Computed values

compound & symmetry & system & theory & remark & electron effective mass [m₀] & experiment \\
\hline
cubic KBaTiBiO$_6$ & F$\bar{4}$3m, No. 216 & at 12 GPa & DFT-PBE & - & 0.35 & - \\
orthorhombic ordered Na$_{0.5}$Li$_{0.5}$C & Imm2, No. 44 & +3% biaxial strain in the (010) plane, other dimensions held & DFT-PBE & - & 0.80 & - \\
rhombohedral NaOH & R3m, No. 160 & +1.5% shear strain between [0001] and [11-20] & AM05 & - & 0.44 & - \\
rhombohedral Bi$_2$Te$_2$Se & R3m, No. 160 & - & rev-vdW-DF2 & - & 0.10 & - \\
monoclinic tantalum niobium oxide (TaNbO$_5$) & Pm, No. 6 & -2.25% uniaxial strain along [100] & DFT-PBE & doubtful & 0.52 & - \\
orthorhombic AlB$_3$N$_3$As & Imm2, No. 44 & - & GFN1-xTB (tight binding) & doubtful: it relaxed to a cell whose proportions differ from the given one's by over 8% & 0.82 & - \\
HfZrGe2O8 & I-4 & - & revTPSS & - & 0.76 & - \\
trigonal MgPbSSe & P3m1, No. 156 & - & DFT-PBEsol & - & 0.42 & - \\
anatase TiO2 & I41/amd & - & GFN1-xTB (tight binding) & doubtful & 1.04 & electron mass = 1 m_e (anatase, approximate) \\
monoclinic SnMgSiGeN$_4$ & Cm, No. 8 & +1% biaxial strain in the (001) plane & DFT (r2SCAN) & - & 0.62 & - \\
Cs4SnO4 & C2/c & - & DFT-PBE & - & 0.38 & - \\
orthorhombic MgSb$_2$O$_6$ & Cmmm, No. 65 & - & PBE+D3(BJ) & - & 0.22 & - \\